Calculated properties

Crystal & Space group & Case & Theory & Remark & ΔE$_{f}$ [eV] \\
\hline
MgTe & R-3m & neutral He interstitial, 28-atom cell, Mg-rich & r²SCAN+D3(BJ) & - & 0.30 \\
BaYMn$_{4}$P$_{4}$ & P4/mmm, #123 & neutral Mn-site vacancy, 40-atom cell, from the pure elements & DFT-PBEsol & - & 1.38 \\
ScCo$_{2}$NiC & P4/mmm, #123 & neutral Sc-on-Ni antisite defect, 30-atom cell, from the pure elements & DFT-PBEsol & - & 0.25 \\
Sr3TiAl2O9 & P-3m1 & neutral Sr vacancy (site 2 of 2), 45-atom cell, from the pure elements & DFT-r2SCAN & - & 10.20 \\
Sc$_{3}$TlB & Pm-3m, #221 & neutral Sc-site vacancy, 35-atom cell, from the pure elements & optB88-vdW & doubtful: it includes the strain energy of another functional's geometry & 3.55 \\
Hf$_{3}$Au$_{2}$CuAl$_{3}$ & P31m, #157 & neutral Al-on-Hf antisite defect, 27-atom cell, from the pure elements & r²SCAN-L & doubtful: it includes the strain energy of another functional's geometry & 0.92 \\
In$_{5}$GaP$_{5}$As & Pmm2, #25 & neutral P-site vacancy (site 3 of 5), 24-atom cell, from the pure elements & DFT-HSE06 & doubtful: it includes the strain energy of another functional's geometry & 2.77 \\
Ga$_{5}$Al$_{2}$Sb$_{7}$ & R3m, #160 & neutral Al-on-Sb antisite defect (site 6 of 7), 42-atom cell, from the pure elements & SevenNet-0 (machine-learned potential) & - & 0.98 \\
WAl$_{3}$ & Pmm2, #25 & neutral W-on-Al antisite defect (site 1 of 3), 32-atom cell, Al-rich & DFT-HSE06 & doubtful: it includes the strain energy of another functional's geometry & 1.73 \\
NbNi$_{2}$Al$_{3}$ & P4/mmm, #123 & neutral Al-site vacancy (8-fold site), 24-atom cell, from the pure elements & DFT-r2SCAN & - & 3.02 \\
SnGe7Se7Te & Pm & neutral Ge-on-Se antisite (site 2 of 7), 32-atom cell, from the pure elements & OFR2 & doubtful: it includes the strain energy of another functional's geometry & 2.11 \\
TlSe-type KInS2 & I4/mcm & neutral K interstitial, 32-atom cell, from the pure elements & DFT-PBEsol & - & 2.06 \\